Computed values

crystal	symmetry	system	functional	remark	result
MgTa₂Zr	P4mm	-	HSE06	doubtful	mean Fermi velocity 2.724 10⁵ m/s
Ca₃Al	Pm-3m	-	PBEsol	-	mean Fermi velocity 2.202 10⁵ m/s; shear modulus (Hill average) 11.70 GPa; Young's modulus (Hill average) 30.61 GPa; elastic constant C11 30.51 GPa; elastic constant C12 24.67 GPa; elastic constant C44 26.61 GPa
Al₂RuPd	Fm-3m	at the lattice parameters of Hf₂RuPd	r²SCAN-L	doubtful	mean Fermi velocity 4.086 10⁵ m/s
TiZn₃	P4/mmm	-	LDA	doubtful	mean Fermi velocity 5.021 10⁵ m/s
MgNi	P4/mmm	-	HSE03	doubtful	mean Fermi velocity 9.809 10⁵ m/s
1T-PdSe₂	-	-	r²SCAN-L	doubtful	mean Fermi velocity 4.641 10⁵ m/s
CV₂	P-3m1	-2.4% strain applied along the [11-20] axis	LDA	doubtful	mean Fermi velocity 2.254 10⁵ m/s
Nb₂CrFe	Fm-3m	-	r²SCAN	doubtful	mean Fermi velocity 3.217 10⁵ m/s
Mg₃Ca	Pm-3m	-	HSE06	doubtful	mean Fermi velocity 9.332 10⁵ m/s
Ir3Au	Cmmm	on the lattice of Pt3Au	r²SCAN	doubtful	mean Fermi velocity 3.304 10⁵ m/s
B11 AgTi	-	-	PBEsol	doubtful	mean Fermi velocity 2.417 10⁵ m/s
MgYPdRh	F-43m	-	WC	-	mean Fermi velocity 4.619 10⁵ m/s
Re₃Ga	Fm-3m	at the lattice parameters of Mn₃Ga	r²SCAN-L	doubtful	mean Fermi velocity 3.919 10⁵ m/s
PtSb₂	Fm-3m	-	SCAN	doubtful	mean Fermi velocity 6.813 10⁵ m/s
Ti	P6/mmm	-	AM05	-	mean Fermi velocity 2.238 10⁵ m/s
RhIn	P6₃/mmc	at the lattice parameters of PdIn	r²SCAN	doubtful	mean Fermi velocity 2.395 10⁵ m/s
LaIr	R-3m	-	WC	doubtful	mean Fermi velocity 2.330 10⁵ m/s
BaCu	R-3m	-	PBEsol	doubtful	mean Fermi velocity 3.627 10⁵ m/s; Drude plasma energy (mean over directions) 2.929 eV; Drude plasma energy (in the basal plane) 3.100 eV
ordered Al₀.₅Ga₀.₅	P-6m2	-	r²SCAN	doubtful	mean Fermi velocity 15.89 10⁵ m/s
hcp Sn	-	-	r²SCAN	doubtful	mean Fermi velocity 13.36 10⁵ m/s
Nb₃Rh	Fm-3m	-	HSE06	doubtful	mean Fermi velocity 4.165 10⁵ m/s
PtNiCu2	I4/mmm	-	HSE06	doubtful	mean Fermi velocity 6.122 10⁵ m/s
Y2InP	R-3m	-	SG4	-	mean Fermi velocity 4.608 10⁵ m/s
Y₂PdAg	P4/mmm	under biaxial strain of +2% in the (110) plane, other dimensions fixed	r²SCAN	doubtful	mean Fermi velocity 5.120 10⁵ m/s; energy relative to the unstrained cell 9.377 meV/atom